Computed values

| Compound | Space group | Case | Method | Remark | Result |
|---|---|---|---|---|---|
| SrRhZn | P4/nmm, No. 129 | (100) surface, film 6.7 angstroms in thickness | AM05 | - | N(E) within ~0.2 eV of E<sub>F</sub> 0.376 states/eV per atom |
| Y<sub>2</sub>GeSb | - | film, in (001) orientation,, ≈8-Å-thick layer with the outermost Y substituted by Sc, indices in the ordered crystal's lattice basis | DFT-r2SCAN | - | N(E) within ~0.2 eV of E<sub>F</sub> 0.460 states/eV per atom |
| BaMo3Te3 | P63/m | (0001) surface, 11.4 Å film | DFT-HSE06 | - | N(E) within ~0.2 eV of E<sub>F</sub> 0.411 states/eV per atom |
| Mn3Rh | Pm-3m | (111) surface, 4.1 Å film | WC | - | N(E) within ~0.2 eV of E<sub>F</sub> 1.453 states/eV per atom |
| Mg<sub>5</sub>Zr<sub>4</sub> | I4/mmm, No. 139 | (100) surface, film 9.8 angstroms in thickness | DFT (LDA) | doubtful | N(E) within ~0.2 eV of E<sub>F</sub> 0.775 states/eV per atom |
| WMoSi<sub>2</sub>C<sub>4</sub> | P3m1, No. 156 | - | DFT-r2SCAN | - | N(E) within ~0.2 eV of E<sub>F</sub> 0.418 states/eV per atom |
| NbMnCoGa | F-43m, No. 216 | (110) surface, film 4.2 angstroms in thickness | DFT-PBEsol | - | N(E) within ~0.2 eV of E<sub>F</sub> 1.090 states/eV per atom; spin polarisation of the electronic states near the Fermi level -45.94 %; largest local spin magnetic moment μ<sub>spin</sub> 2.046 Bohr magnetons |
| Sr2Cu3O5 | Cmmm | - | BLYP | - | N(E) within ~0.2 eV of E<sub>F</sub> 0.315 states/eV per atom |
| ScAu<sub>5</sub> | P-62m, No. 189 | (10-10) surface, film 17.3 angstroms in thickness | HISS | - | N(E) within ~0.2 eV of E<sub>F</sub> 0.364 states/eV per atom |
| LuPtSn | P-62m, No. 189 | (10-10) surface, film 12.8 angstroms in thickness | r²SCAN+SOC | - | N(E) within ~0.2 eV of E<sub>F</sub> 0.464 states/eV per atom |
| rock salt SnAs | Fm-3m, No. 225 | (110) surface, film 16.2 angstroms in thickness | DFT-r2SCAN | - | N(E) within ~0.2 eV of E<sub>F</sub> 0.381 states/eV per atom |
| Hf<sub>2</sub>S<sub>3</sub> | - | film, in (010) orientation,, roughly 11 Å in thickness, outermost S sites occupied by O | DFT-PBEsol | - | N(E) within ~0.2 eV of E<sub>F</sub> 0.431 states/eV per atom |
| FeCo5Al6 | Cmmm | (010) surface, 18.0 Å film | r²SCAN+rVV10 | - | N(E) within ~0.2 eV of E<sub>F</sub> 0.386 states/eV per atom |
| RuRh<sub>3</sub>Co<sub>2</sub> | P3m1, No. 156 | (11-20) surface, film 4.0 angstroms in thickness | HISS | - | N(E) within ~0.2 eV of E<sub>F</sub> 0.193 states/eV per atom; spin polarisation of the electronic states near the Fermi level 22.78 %; largest local spin magnetic moment μ<sub>spin</sub> 2.316 Bohr magnetons |
| Nb<sub>4</sub>W<sub>3</sub> | R-3m, No. 166 | (0001) surface, film 13.0 angstroms in thickness | DFT-HSE06 | - | N(E) within ~0.2 eV of E<sub>F</sub> 0.626 states/eV per atom |
| AuZn<sub>5</sub> | P-62m, No. 189 | - | vdW-DF-C09 | - | N(E) within ~0.2 eV of E<sub>F</sub> 0.159 states/eV per atom |